formula	symmetry	system	functional	remark	result	lab value
ZnIrNb	P-62m	-	hybrid DFT (HSE06)	doubtful: it includes the strain energy of another functional's geometry	formation energy per atom -0.50 eV per atom	-
Tl2MoNaF6	Fm-3m	-	PET-OMat-S (machine-learned potential)	without LO-TO splitting	maximum zone-center phonon frequency (no LO-TO splitting) 493 cm-1	-
LaAg2Al2	I4/mmm	+1.5% biaxial strain in the (110) plane	DFT (PBEsol)	-	wavenumber of the lowest-lying optical phonon at the Brillouin zone centre (negative if imaginary) 56.78 cm-1	-
Mg4O3F2	C2/m	-	PBEsol+D3	-	electron effective mass m* 0.39 m0	-
Ga3PtSc2	P3m1	-	hybrid DFT (HSE06)	without LO-TO splitting	maximum zone-center phonon frequency (no LO-TO splitting) 245 cm-1	-
Sr3CdIn6O12Te	R3m	-	DFT (r2SCAN)	-	electron effective mass m* 0.36 m0	-
HfZrTiSe6	P312	at 2 GPa	r2SCAN+D3(BJ)	without LO-TO splitting	maximum zone-center phonon frequency (no LO-TO splitting) 269 cm-1	-
Ga3Al3P2Sb4	P3m1	-0.75% uniaxial strain along [11-20]	PET-OMat-S (machine-learned potential)	-	wavenumber of the lowest-lying optical phonon at the Brillouin zone centre (negative if imaginary) 29.90 cm-1	-
chalcopyrite CuGaTe2	I-42d	-	hybrid DFT (HSE06)	-	calculated band gap 1.31 eV	band gap = 1.18 eV (chalcopyrite)
η-Hf3N2	-	-	MACE-MPA-0 (machine-learned potential)	-	volume 13.9 A^3/atom	-
VHf2NbC4	Cmmm	on the lattice of VTa2NbC4	HSE12s	-	calculated band gap 0.00 eV	-
HgMnIn2F6	Fm-3m	-	DFT (r2SCAN)	without LO-TO splitting	maximum zone-center phonon frequency (no LO-TO splitting) 585 cm-1	-
Ga5AlCo4Rh2	I4/mmm	-	SevenNet-l3i5 (machine-learned potential)	-	volume 12.7 A^3/atom	-
ordered Ge0.25Si0.75	Cmcm	-2.25% isotropic strain within the (001) plane	DFT (r2SCAN)	-	volume 20.0 A^3/atom	-
tetragonal lead(II) tungstate	-	starting from the C2/c structure	hybrid DFT (HSE06)	doubtful: it includes the strain energy of another functional's geometry	formation energy per atom -1.88 eV per atom	formation enthalpy = -1122 kJ/mol (298 K)
TiAl3-type InPd3	I4/mmm	-	DFT (r2SCAN)	-	density of states N(E) averaged over approximately EF ± 0.2 eV 0.365 states/eV per atom; average Fermi velocity 7.199 10⁵ m/s	-